Simulation summary

compound  theory  remark  result
CsCl-type NdZn(100)/cubic Ge(100) interface  r2SCAN+rVV10  this method failed a lab check: work of separation  ideal work of separation (W_sep) 2.41 J m-2
hexagonal Pd2Si(10-10)/tetragonal AuI(001) interface  r2SCAN+rVV10  this method failed a lab check: work of separation  ideal work of separation (W_sep) 0.53 J m-2
YAlO3(001) with a Co(0001) overlayer  r2SCAN+rVV10  this method failed a lab check: a work of adhesion's change between two substrates  separation work 1.56 J m-2; work of adhesion (lesser of the work of separation and twice the metal surface energy) 1.56 J m-2; wetting angle 113 °
I4/mmm Ba4As2O(110) on Cmce LaOS(110)  r2SCAN+rVV10  -  ideal work of separation (W_sep) 1.21 J m-2; shortest interfacial contact distance 2.22 angstrom; interface dipole potential step ΔV -0.10 eV
MoN-terminated MoN(11−20) with a Sn(100) overlayer  r2SCAN+rVV10  -  separation work 2.20 J m-2; work of adhesion (lesser of the work of separation and twice the metal surface energy) 1.19 J m-2; wetting angle 0 °; vertical distance across the interface 2.05 angstrom
Al-terminated Ti3AlC2(0001) with a Ta(110) overlayer  r2SCAN+rVV10  -  separation work 4.11 J m-2; work of adhesion (lesser of the work of separation and twice the metal surface energy) 4.11 J m-2; wetting angle 64 °; vertical distance across the interface 2.28 angstrom
cubic HfW2(110)/B2 TiTc(110) interface  r2SCAN+rVV10  -  ideal work of separation (W_sep) 5.10 J m-2; shortest interfacial contact distance 2.57 angstrom; contact potential difference -0.42 eV
tetragonal TiAl(001)/triclinic HfZrO4(101) [baddeleyite (-101)] interface  r2SCAN+rVV10  this method failed a lab check: work of separation  ideal work of separation (W_sep) 2.38 J m-2